{"compound": "diamond cubic Si", "space_group": "Fd-3m", "system": "Pt on Si's site next to Sn on Si's site, charge +2, atom: Sn with 3 Si at 2.55 to 2.56 Å and 1 Pt at 2.59 Å, part of the defect", "method": "HSE06 ΔSCF on r2SCAN geometries", "remark": "such values missed their lab check, which had only other elements; one k-point can split like atoms by about 0.3 eV; less sure, as charge may have moved towards the hole", "Sn 3d core-level shift with respect to Sn_Si in the 0 charge state [eV]": 0.89}